Formula	Symmetry	Method	Electron density of states mass [m_e]	Effective density of conduction states at 300 K [per cm³]	Distance to the next conduction band [eV]	Hole mass [m_e]	Hole density of states mass [m_e]	Effective density of valence states at 300 K [per cm³]
Pb2BaBr6	P-31m	r2SCAN+rVV10	0.60	1.2e+19	0.54	1.8	1.8	6.2e+19